rhombohedral La7BBr12 (R-3)
functional: r2SCAN+rVV10 shifted to the HSE06 gap
computed E_onset − E_g: 0.07 eV
optical absorption edge at 10 μm⁻¹ (direct transitions only): 0.48 eV
coefficient of direct absorption for 589 nm light: 14 per μm
ideal PCE at 0.5 μm absorber thickness (direct transitions only): 8.2 %

MgTi2O4 (P21)
functional: r2SCAN+U shifted to the HSE06 gap
computed E_onset − E_g: 0.20 eV
optical absorption edge at 10 μm⁻¹ (direct transitions only): 2.89 eV
coefficient of direct absorption for 589 nm light: 0.00 per μm
ideal PCE at 0.5 μm absorber thickness (direct transitions only): 14.8 %

monoclinic Tl3ScSb2S6 (C2/m)
functional: r2SCAN+rVV10 shifted to the HSE06 gap
computed E_onset − E_g: 0.39 eV
optical absorption edge at 10 μm⁻¹ (direct transitions only): 2.05 eV
coefficient of direct absorption for 589 nm light: 13 per μm
ideal PCE at 0.5 μm absorber thickness (direct transitions only): 21.7 %

CsRb3Ag2As2 (Pm)
functional: r2SCAN+rVV10 shifted to the HSE06 gap
computed E_onset − E_g: 0.39 eV
optical absorption edge at 10 μm⁻¹ (direct transitions only): 2.40 eV
coefficient of direct absorption for 589 nm light: 2.4 per μm
ideal PCE at 0.5 μm absorber thickness (direct transitions only): 19.6 %